Calculated properties

Formula, System, Method, Remark, Intrinsic-atomic-orbital (IAO) charge of O (ground state) [e]
amorphous Hf0.5Zr0.5O2 on amorphous SiO2, O atom (bonded to 1 Si at 1.64 Å and 2 Hf at 2.15 to 2.27 Å; 2.6 Å from the defect's centre; 0.2 Å into the amorphous SiO2 from the interface) at interstitial H (charge -1; 0.5 Å into the amorphous SiO2 from the interface) in a stack, HSE06, one small model of the interface; includes a wider rearrangement of the stack, -0.87
a-HfO2/a-SiO2 stack, O atom (bonded to 1 O at 1.45 Å and 3 Hf at 2.19 to 2.27 Å; bonded to the added O; 3.0 Å into the amorphous HfO2 from the interface) at interstitial O (charge 0; 3.4 Å into the amorphous HfO2 from the interface) in a stack, HSE06, one small model of the interface, -0.41